DFT results

We ran r²SCAN-D4//ωB97X-D3(BJ) on the gas-phase ligand exchange Cu(dmap)2 + BCl3 → Cu(dmap)Cl + BCl2OCH(CH2N(CH3)2)(CH3) (dmap: 1-dimethylamino-2-propoxide) (remark: not checked against measurements; the saddle lies below the separated products) and found that its ΔH‡ (298 K, doublet path, vs. separated reactants) is -138.2 kJ/mol. When perovskite BaTiO3 with 2 Ba replaced by Sr and 2 Ti by Zr in a supercell of 8 formula units (one quasi-random cell, stress-free) is calculated with HSE06 on r²SCAN+rVV10 geometries (remark: not checked against measurements), the energy measured from the phase-separated perovskites 0.75 BaTiO3 + 0.25 SrZrO3 is -6.6 meV per formula unit.